DFT results

According to r²SCAN, Ba₂ZrTiO₆ in Fm-3m ([110] axis strained uniaxially by +1.5%) has a hole effective mass m_h* harmonically averaged over directions of 1.257 m_0, a strain energy per atom of 2.534 meV atom⁻¹ and an applied uniaxial stress (σ > 0 for tension) of 3.916 GPa.

According to PBEsol, L12 Pt₃Zn ([001] axis strained uniaxially by +3%) (remark: doubtful) has a Fermi-surface average of v_F of 4.062 10⁵ m/s.

According to SCAN, Ti4Si3Ge in Fmmm has a near-Fermi-level density of states (DOS, window half-width ≈ 0.2 eV) of 0.552 states/eV per atom.

At the r²SCAN level, antiperovskite Ca3PbO in Pm-3m (+2% uniaxial strain along [110], other dimensions held) shows a lowest optical-branch frequency at the BZ center (negative for an imaginary mode) of 89.42 cm^-1.

At the PBE+D3(BJ) level, PtMoSe₃Te in P3m1 shows a theoretical density of 8.666 g cm⁻³, a mean nearest-neighbour distance of 2.576 Å, a unit-cell parameter a of 3.376 Å, a cell parameter along the c axis of 12.72 Å and a ⟨d⟩ from the Pt site to its 6 NNs of 2.639 Å.

At the PBE level, Sc4InN5 in R-3m (-3% biaxial strain in the (0001) plane, other dimensions held) (remark: doubtful: the gap is so narrow that the bands may be inverted) shows a m_e* of 0.35 m_0.

According to r²SCAN, WMo3N4 in P2/m (+3% uniaxial strain along [010]) has a near-Fermi-level density of states (DOS, window half-width ≈ 0.2 eV) of 0.416 states/eV per atom.

According to PBE, ordered Si₂.₅Ge₀.₅P₄ in Pm has a near-Fermi-level density of states (DOS, window half-width ≈ 0.4 eV) of 0.132 states/eV per atom.